| formula | case | theory | remark | quadrupole coupling C_Q of ¹⁷O [MHz] |
|---|---|---|---|---|
| non-crystalline In-Zn oxide of metal composition In:Zn = 5:1 | O atom (bonded to 4 In at 2.09 to 2.28 Å), melt-quench model no. 2, without defects | HSE06 on r2SCAN geometries | such values missed their lab check; a learned potential made the glass; the sign means little, as η is near 1 | -3.11 |
| low-density a-InGaZnO4 model with ρ = 4.75 g·cm⁻³ | O atom (bonded to 4 Zn; 3.74 Å from the defect) at an O vacancy (charge +2; the missing O was bonded to 1 In and 3 Zn; nearest metals In at 2.0 Å, Zn at 2.0 Å, Zn at 2.3 Å, Zn at 3.1 Å and Zn at 3.2 Å) | HSE06 on r2SCAN geometries | such values missed their lab check; a learned potential made the glass | -2.18 |
| amorphous multicomponent oxide with In, Ga and Zn cations in a mole ratio of 2:1:1 | O atom (bonded to 2 In and 1 Zn; to 3 In and 1 Zn without the defect; 3.67 Å from the defect) at interstitial H (charge -1; as a hydroxyl; nearest metals Zn at 2.5 Å, Zn at 2.6 Å, Ga at 2.7 Å, In at 2.8 Å and Ga at 3.0 Å) | HSE06 on r2SCAN geometries | such values missed their lab check; a learned potential made the glass; the structure isn't a minimum in HSE06; metals trap two of the electrons, and in HSE06 such forms are almost never as stable as charge +1; includes a lasting rearrangement of the glass | -2.63 |
| amorphous multicomponent oxide with In, Ga and Zn cations in a mole ratio of 5:1:3 | O atom (bonded to 1 In, 1 Ga and 2 Zn at 1.85 to 2.47 Å), melt-quench model no. 2, without defects | LAK on r2SCAN geometries | such values missed their lab check; a learned potential made the glass | -4.27 |